DFT results

BaRu2O6 (space group P-31m) by DFT (r2SCAN) => mean α_L (100 K) 1.6 10⁻⁶/K, mean α_L (200 K) 3.1 10⁻⁶/K, mean α_L (300 K) 4.1 10⁻⁶/K, mean α_L (400 K) 4.7 10⁻⁶/K, mean α_L (500 K) 5.0 10⁻⁶/K, mean α_L (700 K) 5.4 10⁻⁶/K
schafarzikite-type O4Sb2Zn, absolute temperature 300 K by DFT (r2SCAN) => cubic anharmonicity of the forces at classical thermal amplitudes as a percentage of the harmonic term 16, % of heat-carrying phonon scattering from 4ph processes 24, coherence contribution to lattice thermal conductivity in percent 18